DFT results

CH2CO adsorbed on Rh(211) by detailed balance with unit sticking on rev-vdW-DF2 (remark: this method missed its lab check on binding energies) -> log10 of the desorption rate constant in s⁻¹ (200 °C) -3.7, log10 of the desorption rate constant in s⁻¹ (300 °C) 0.1, log10 of the desorption rate constant in s⁻¹ (400 °C) 2.8
diffusion of the interstitial O along the Σ5 (210)[001] symmetric tilt grain boundary in CsCl-type NiAl by PBEsol (remark: not checked against measurements) -> migration barrier (along [001]) 0.28 eV, migration barrier (along [1-20]) 2.18 eV, migration barrier in the easiest direction minus the bulk's 0.13 eV, migration barrier in the easiest direction minus the bulk's, plus the segregation energy -1.95 eV
the gas-phase dissociative ionization e⁻ + GaCl2Br → GaCl2 + Br⁺ + 2 e⁻ by ωB97M-V//ωB97X-D3(BJ) (remark: not checked against measurements) -> thermochemical threshold energy at 0 K 15.17 eV
gas-phase dissociative ionization e⁻ + iBu → iPr⁺ + CH2 + 2 e⁻, parent molecule: isobutyl radical by PBE0-D3(BJ)//ωB97X-D3(BJ) (remark: not checked against measurements) -> thermochemical threshold energy at 0 K 11.39 eV
TiC (100), bare, inhibitor layer of butanethiol (bound by BuSH → C4H9S* + H*), 1.21 nm² cell by rev-vdW-DF2//r2SCAN+rVV10 (remark: r2SCAN+rVV10 missed its lab check on layers' densities and losses) -> saturation coverage (until sites run out or further molecules gain over 0.5 eV less than the first) 2.5 molecules per nm²
perovskite polymorph of KTaO3, (001) film at +1% biaxial strain, space group Amm2, pseudocubic axes a ≤ b by r2SCAN+rVV10 (remark: not checked against measurements) -> mean polar displacement of Ta along a 0.057 Å, mean polar displacement of Ta along b 0.057 Å, mean polar displacement of Ta along c 0.000 Å
CF2 on the bare (111) surface of bixbyite Y2O3, coverage 0.52 per nm², intact by ωB97M-V//r2SCAN+rVV10 (remark: not checked against measurements; at best metastable, as a reacted form is lower in r2SCAN+rVV10) -> adsorption energy (negative if bound) -2.14 eV
the reaction Cu(CH3CH(CH2)CH3)* + H* → Cu* + CH3CH(CH3)CH3* on Al-terminated θ-CuAl2(001) by harmonic transition-state theory on r2SCAN+rVV10//rev-vdW-DF2 (remark: the same calculation in rev-vdW-DF2 missed its lab check on barriers; the surface itself rearranges) -> log10 of the backward rate constant in s⁻¹ (300 °C, per site at unit coverages) 3.3
hexagonal ZnO (zinc(II) oxide) (space group P63mc), (0001) intrinsic stacking fault with ...ABABCBCB... stacking, under 2% tensile biaxial strain in the plane by r²SCAN -> expansion normal to the fault 0.025 Å, step in an electron's potential energy across the fault (going towards the cation face) -0.137 eV
Al2SiO5 (amorphous), reaction Si-O + NH3 → Si-NH2 + H-O of one molecule with one Si-O bond, at one 1.57 Å bond picked for a low transition state, with the attacked Si bonded to 4 O, and the leaving O to 1 Si and 1 Al at an angle of 147° to the bond by r2SCAN on r2SCAN+rVV10 geometries (remark: barely checked against measurements; a learned potential made the glass; other bonds change too; probably about 0.2 eV too low, to judge by coupled cluster on molecules; the search is unsure in glasses with a metal; includes the molecule's move from another atom, where it may react more easily; the attacked bond doesn't fully break) -> activation barrier (from the molecule's lowest state beside the bond) 1.48 eV
pair of neutral Ne and Re atoms in vacuum, lowest electronic state found, relative to the separate atoms by scalar-relativistic MP2 (remark: not checked against measurements; lacks spin-orbit coupling, which matters here) -> interaction energy (2.6 Å apart) 0.332 eV, interaction energy (2.8 Å apart) 0.183 eV, interaction energy (3 Å apart) 0.096 eV, interaction energy (3.25 Å apart) 0.038 eV
N on O's site in amorphous In-Ga-Zn oxide (In:Ga:Zn = 2:2:1), charge +1, as N bonded to an O, with O bonded to Zn at 2.11 Å, In at 2.15 Å, Zn at 2.28 Å, and N bonded to Zn at 1.96 Å, Ga at 1.99 Å, In at 2.13 Å by r²SCAN (remark: a learned potential made the glass) -> O-N bond length 1.513 Å, highest harmonic wavenumber of the defect's atoms, with the host held 805 cm-1, Bader charge of that O -0.89 e, Bader charge of that N -0.88 e
HfI4/Ge(100)-p(2×2), clean surface with buckled dimers, coverage 0.78 per nm², intact by rev-vdW-DF2//r2SCAN+rVV10 (remark: the same calculation in r2SCAN+rVV10 missed its lab check) -> adsorption energy (negative if bound) -1.66 eV
a-InGaZnO (In:Ga:Zn = 2:3:1), In atom (bonded to 6 O; 3.63 Å from the defect) at an O vacancy holding one H (charge -1; as H on metal; the missing O was bonded to 1 In and 2 Ga; nearest metals Ga at 2.0 Å, In at 2.1 Å, Ga at 2.2 Å, Ga at 2.6 Å and Ga at 3.4 Å) by r²SCAN (remark: such values missed their lab check, which had only other elements; a learned potential made the glass; it may ionize in a larger cell; metals trap two of the electrons, and in HSE06 such forms are almost never as stable as charge +1) -> quadrupole coupling C_Q of ¹¹⁵In -104 MHz, field-gradient asymmetry η 0.54
rutile-structured TiO2 with In-for-Ti and F-for-O substitutions (1 and 1, respectively, per 8-f.u. supercell), lowest arrangement found, stress-free, space group Cm, the ideal rutile cell's axes a ≤ b by r2SCAN+rVV10 (remark: this method missed its lab check; undoped rutile TiO2 comes out much too soft) -> soft-mode frequency along a 50 cm-1, soft-mode frequency along b 50 cm-1, soft-mode frequency along c 203 cm-1, soft-mode share of the ionic permittivity along a 0.37, soft-mode share of the ionic permittivity along b 0.37, soft-mode share of the ionic permittivity along c 0.18
BN(C(CH3)(NCH3))(CH3)* → Me-amd* + B* on Ru(10-15), Me-amd: N,N'-dimethylacetamidinate by optB88-vdW//rev-vdW-DF2 (remark: the same calculation in rev-vdW-DF2 missed its lab check) -> activation barrier from the adsorbed reactant 0.91 eV
reactant complex of the gas-phase reaction H2O + Si(OH)3(Si(OH)3) → SiH(OH)3 + Si(OH)4, singlet; second reactant: a molecular model of an oxygen vacancy, which is an Si-Si bond; surface modeled: silica by PW6B95-D3(BJ)//ωB97X-D3(BJ) (remark: not checked against measurements) -> enthalpy at 298 K relative to the separated reactants -35.9 kJ/mol
a-SiO2 with 4.1 F/nm², reaction BuSH → SBu* + H* (by S-H scission, opening one of the surface's Si-O bonds; BuSH = butanethiol), 1.45 nm² cell, gas at 10 Pa by transition-state theory on r2SCAN+rVV10 (remark: this method missed its lab check on sticking probabilities; an unconfirmed saddle; one patch of a glass that a learned potential made; the slab has a lower form; with estimated vibrations) -> Arrhenius activation energy of the reaction from the adsorbed state (250 °C) 1.63 eV, log10 of the prefactor of the reaction from the adsorbed state in s⁻¹ (250 °C) 12.4, log10 of the rate constant of the reaction from the adsorbed state in s⁻¹ (250 °C) -3.3, log10 of the reverse rate constant in s⁻¹ (250 °C) 1.7, log10 of the forward rate per site in s⁻¹, ignoring the reverse reaction (250 °C) -10.7
clean (111) facet of Pt, reaction Hf(NMe2)4 → C8H23HfN4* + H* (by C-H scission; Hf(NMe2)4 = tetrakis(dimethylamido)hafnium) at a full inhibitor layer of ethanol (bound by EtOH → C2H5O* + ½ H2; 4.2 per nm²), less one molecule per cell,, 1.67 nm² cell by r2SCAN+rVV10 (remark: not checked against measurements) -> reaction energy (from the separated reactants to the adsorbed products) -2.31 eV
clean (110) facet of W, reaction Mo(NMe2)4 → C8H23MoN4* + H* (by C-H scission; Mo(NMe2)4 = tetrakis(dimethylamido)molybdenum) at a full inhibitor layer of butanethiol (bound by BuSH → C4H9* + S* + ½ H2; 2.7 per nm²), 1.48 nm² cell, gas at 10 Pa by transition-state theory on rev-vdW-DF2//r2SCAN+rVV10 (remark: not checked against measurements; with estimated vibrations) -> Arrhenius activation energy of the reaction from the adsorbed state (250 °C) 1.20 eV, log10 of the rate constant of the reaction from the adsorbed state in s⁻¹ (250 °C) -2.9, log10 of the reverse rate constant in s⁻¹ (250 °C) 4.8, log10 of the reaction probability per collision (250 °C) -14.1
the reaction SiN(CH3)2* → N(CH3)2* + Si* on Ni/Si-terminated NiSi(111) by harmonic transition-state theory on rev-vdW-DF2 (remark: this method missed its lab check on barriers) -> log10 of the forward rate constant in s⁻¹ (200 °C) 10.5, log10 of the forward rate constant in s⁻¹ (300 °C) 11.0, log10 of the forward rate constant in s⁻¹ (400 °C) 11.4, log10 of the backward rate constant in s⁻¹ (300 °C, per site at unit coverages) 6.5
the gas-phase protolysis SiH3N(CH3)2 + HI → SiH2IN(CH3)2 + H2 by ωB97X-D3(BJ) -> reaction entropy at 298 K and 1 bar -32.4 J/(mol K), zero-point contribution to the reaction enthalpy -4.1 kJ/mol
amorphous In-Ga oxide (In:Ga = 3:1), O atom (neighbours In at 2.09 Å (which has 6 O), In at 2.13 Å (5 O), In at 2.13 Å (5 O)), defect-free, quenched sample 1, rearranged to a lower form, 1 eV broadening, energy scale calibrated to ZnO's measured peak by LAK with a full core hole on r2SCAN geometries (remark: not checked against measurements; a learned potential made the glass) -> peak cross-section of the O K-edge absorption (1st of 3 peaks) 0.87 Mb, peak cross-section of the O K-edge absorption (2nd of 3 peaks) 0.81 Mb, peak cross-section of the O K-edge absorption (3rd of 3 peaks) 0.41 Mb
zinc-blende InP (space group F-43m), N on P's site next to interstitial H, in its lowest form at each charge by r²SCAN -> transition level above valence band (+1/0) 0.99 eV, pressure coefficient of the transition level's height above the valence band (+1/0) -11 meV/GPa, pressure coefficient of the transition level's depth below the conduction band (+1/0) 96 meV/GPa